Task: estimate the HSE06 result for a neutral N interstitial in ZrNb2C3 (Immm) (30-atom cell).
Answer: D(E) averaged from about 0.4 eV below to about 0.4 eV above EF 0.248 states/eV per atom

Q: What does AM05 give for PbSnTe2 (Pmma)?
A: The D(E) averaged from about 0.4 eV below to about 0.4 eV above EF is 0.168 states/eV per atom.

Task: estimate the PBEsol result for substitutional P on the Ge site (P_Ge) (site 1 of 5) in ordered Sn0.5Si3Ge2.5C (P1) (on 1 of 10 sublattice sites).
Answer: energy of substitution -0.1 eV

Q: What does PBEsol give for substitutional Fe on the Pt site (Fe_Pt) in Ba4PtO6 (R-3c) (on 1 of 4 sublattice sites) (remark: doubtful)?
A: The theoretical max. energy gap near EF is 0.962 eV.

Q: What does PBEsol give for the (010) surface of NiCu2Sn4 (C2/m) (6.2 Å film)?
A: The surface energy per unit area is 1.0 J/m2.

Task: estimate the r²SCAN result for the Ag4Al3(010) surface (Cm) (thickness t = 4.4 Å).
Answer: nearest-neighbor distance averaged over all atoms 2.709 angstrom, film thickness (nucleus to nucleus) 2.967 angstrom and shortest interatomic distance 2.666 angstrom

Task: estimate the rev-vdW-DF2 result for Pb substituting for Al (site 3 of 4) in Al4Hf2ZrC6 (R3m) (1 in 16) (remark: doubtful: it includes the strain energy of another functional's geometry).
Answer: energy of substitution 4.3 eV

Q: What does SevenNet-0 (machine-learned potential) give for CaCo4In6 (I-42m) (remark: without LO-TO splitting)?
A: The highest-frequency Γ mode without LO–TO splitting is 336 cm-1.

Task: estimate the MACE-MPA-0 (machine-learned potential) result for ScPd2AgGa2 (P-3m1).
Answer: atomic volume 17 Å^3/atom

Task: estimate the r²SCAN+rVV10 result for a neutral F vacancy (site 5 of 6) in NaCuZr2F11 (P-1) (30-atom cell) (remark: doubtful).
Answer: total spin magnetic moment of the cell 0.003 μ_B and largest atomic spin magnetic moment 0.449 μ_B

Q: What does r²SCAN give for LaY5Ta2O14 (C2/m) (large pair separation)?
A: The E_int of the pair (< 0 for attraction) is -0.031 eV.

Task: estimate the r²SCAN result for the NbAu4(101) surface (I4/mmm) (thickness t = 8.6 Å).
Answer: D(E) averaged from about 0.2 eV below to about 0.2 eV above EF 0.486 states/eV per atom

Task: estimate the r²SCAN result for the Sc4Ag2ZnGa(11-20) surface (R-3m) (thickness t = 11.8 Å).
Answer: nearest-neighbor distance averaged over all atoms 2.854 angstrom, film thickness (nucleus to nucleus) 9.738 angstrom and shortest interatomic distance 2.761 angstrom

Q: What does r²SCAN+SOC give for substitutional Cu on the Au site (Cu_Au) in Ca2PtAu (P4/mmm) (on 1 of 8 sublattice sites)?
A: The D(E) averaged from about 0.4 eV below to about 0.4 eV above EF is 0.433 states/eV per atom.

Task: estimate the PBEsol result for a (11-20)-oriented film of Zr4GeC2As (thickness ≈ 8 Å, Hf substituted for the outermost Zr).
Answer: electron work function 3.8 eV

Q: What does vdW-DF3-opt1 give for the ScCuSSe(100) surface (C2/m) (thickness t = 18.6 Å)?
A: The CBM depth below vacuum is 4.1 eV.

Q: What does HSE06 give for Pt6Ag3AuCu4 (P1)?
A: The D(E) averaged from about 0.4 eV below to about 0.4 eV above EF is 0.346 states/eV per atom.

Q: What does r²SCAN+SOC give for Pd8Zn2Se (P4/mmm)?
A: The D(E) averaged from about 0.4 eV below to about 0.4 eV above EF is 0.628 states/eV per atom.

Task: estimate the r²SCAN result for the SrPtCuAl5(010) surface (Imm2) (thickness t = 14.6 Å).
Answer: D(E) averaged from about 0.2 eV below to about 0.2 eV above EF 0.292 states/eV per atom

Task: estimate the r²SCAN+rVV10 result for WReO6 (Amm2).
Answer: D(E) averaged from about 0.2 eV below to about 0.2 eV above EF 0.253 states/eV per atom

Task: estimate the LDA result for a 2D sheet of Hf2ZrV2Se10 (C2/m) (1-layer slab).
Answer: magnetic moment 0.2 μ_B/atom

Q: What does HSE06 give for substitutional Ga on the Zn site (Ga_Zn) (next to 4 S) in ordered ZnS0.4Te0.6 (I-4m2) (on 1 of 15 sublattice sites) (remark: doubtful: it includes the strain energy of another functional's geometry)?
A: The energy of substitution is 1.7 eV.

Q: What does r²SCAN give for the neutral Zn vacancy (V_Zn) (next to 2 Pt and 1 Zn) in Y2PtZn3 (Pmm2) (24-site supercell, all Δμ = 0 relative to the elemental phases)?
A: The formation energy E_f is 1.3 eV.

Task: estimate the r²SCAN result for substitutional Sc on the Sn site (Sc_Sn) in ilmenite CdSnO3 (R-3) (on 1 of 8 sublattice sites).
Answer: total spin magnetic moment of the cell 1 μ_B and largest atomic spin magnetic moment 0.118 μ_B

Task: estimate the r²SCAN result for HfZr2 (P-62m).
Answer: D(E) averaged from about 0.4 eV below to about 0.4 eV above EF 0.962 states/eV per atom

Task: estimate the SCAN result for Mg2MnCoNi4N2 (I4/mmm) (remark: not the ground state).
Answer: magnetic moment 0.5 μ_B/atom

Task: estimate the rev-vdW-DF2 result for the (11-20) surface of TiAuAl (P-6m2) (10.9 Å film).
Answer: electron work function 4.8 eV

Task: estimate the r²SCAN result for substitutional Mg on the In site (Mg_In) in Ca5In (P4/mmm) (on 1 of 4 sublattice sites).
Answer: mean dopant-site bond length (CN = 8) 3.370 angstrom and relative change in volume per atom 0.314 %

Q: What does LDA give for the (110) surface of wolframite-type ScNbO4 (P2/c) (7.3 Å film)?
A: The CBM depth below vacuum is 4.2 eV.

Task: estimate the r²SCAN+SOC result for Pd8Te (I4/mmm).
Answer: theoretical band gap Eg 0.0 eV

Task: estimate the r²SCAN+D3(BJ) result for Li2IrI6 (P-31m).
Answer: formation energy from the elements -0.9 eV per atom

Q: What does r²SCAN give for a neutral Sb antisite on the Cd site (Sb_Cd) in BaCaCdSb2 (Cmc21) (30-atom simulation cell)?
A: The mean outward displacement of first-shell atoms from the defect site is 0.162 angstrom and the maximum host-atom displacement is 0.253 angstrom.